A surface Hf atom (bonded to 5 O and N, and to O of the adsorbate; 1.2 Å below the adsorbate-free surface's top heavy atom) beside the adsorbed product of the step N-H* + MoO2Cl2 → N-MoO2Cl* + HCl on amino-functionalized (001) facet of monoclinic-phase HfO₂, carrying 3.8 NH₂ bridges and 3.8 OH bridges per nm² (surface coverage 0.95 nm⁻²) was studied in HSE06 ΔSCF on r²SCAN+rVV10 geometries (remark: its lab check passed, but had no case like this; the surface is metastable, as it has a lower form; its calibration, in a metal, may not carry over; the product may have lower forms; less sure for a transition metal in a compound), where its Hf 4f7/2 BE (vs. E_vac of the adsorbate-free surface, one-point calibration to experiment) equals 20.47 eV.